Simulation summary

Compound	System	Method	Remark	Result
surface dissociation step CH3NHCCH2* + * → CH2CNHCH2* + H* on Co/Si-terminated CoSi(100)	-	r2SCAN+rVV10//rev-vdW-DF2	not checked against measurements; the slab's lower magnetic state isn't used	reaction energy (each species adsorbed separately) 0.33 eV
splitting of surface-bound AlH(acac) into AlH* and acac* at Ni(111)	acac: acetylacetonate	optB88-vdW//rev-vdW-DF2	this method puts whole depositions too far uphill	reaction energy (each species adsorbed separately) 1.53 eV
amorphous SiO2 surface bearing 4.1 OH groups per nm²	reaction O-H* + Ru(cymene)(chd) → O-Ru(cymene)(chd·H)* (Ru(cymene)(chd) = (1,3-cyclohexadiene)(p-cymene)ruthenium), cell footprint 1.45 nm²	r2SCAN+rVV10	not checked against measurements; one patch of a glass that a learned potential made; the slab has a lower form	reaction energy (from the separated reactants to the adsorbed products) -1.26 eV
4H-SiC (0001) surface with all dangling bonds capped by H	reaction SiH2(g) + H* → SiH3* (insertion in a surface bond) at a surface Si atom, cell cross-section 0.98 nm² parallel to the surface	rev-vdW-DF2//r2SCAN+rVV10	not checked against measurements; a structure isn't fully relaxed	reaction energy (from the separated reactants to the product) -0.86 eV